Simulation summary

Within r²SCAN, TlRbLi2TeSe [Pmm2] ((3,3) superlattice) is found to have a hole mass (harmonic mean over directions) of 0.557 m_e.
Ba2CuAs [Fm-3m] was studied in AM05, where its hole mass (harmonic mean over directions) equals 0.295 m_e.